compound, case, theory, remark, "core-level In 3d5/2 binding energy (from the vacuum level of the adsorbate-free surface, calibrated to one measured line) [eV]"
hydroxylated (111)-oriented slab of bixbyite In2O3 with 3.4 bridged OH groups per nm², "surface In atom (bonded to 5 O, and to N of the adsorbate; 1.1 Å below the adsorbate-free surface's top heavy atom; one of 2 alike) beside the adsorbed product of the step O-H* + Sn(NMe2)4 → O-Sn(NMe2)3* + HNMe2, areal coverage of 0.56 per square nanometer", PBEsol ΔSCF on r2SCAN+rVV10 geometries, "its lab check passed, but had no case like this; its calibration, in a metal, may not carry over; the product may have lower forms", 448.10